Computed values

Task: estimate the HSE06 result for Lu on Hf's site in HfO2 (Pca21) (remark: shallow levels aren't counted).
Answer: lowest stable charge -1 e

Task: estimate the HSE06 result for Si on Zr's site next to Sr on Zr's site in monoclinic ZrO2 (P21/c) (remark: shallow levels aren't counted).
Answer: lowest stable charge -2 e

Q: What does HSE06 give for a Ga–Sc defect pair (Ga_Hf–Sc_Hf) in ordered Hf0.5Zr0.5O2 (Pc, #7) (chemically ordered alloy) (remark: Ga_Hf–Sc_Hf(-4) can rearrange into a lower defect; some electrons of Ga_Hf–Sc_Hf(-4) may be the host's own; the host may rearrange around Ga_Hf–Sc_Hf(-4); shallow levels aren't counted)?
A: The lowest stable charge is -4 e.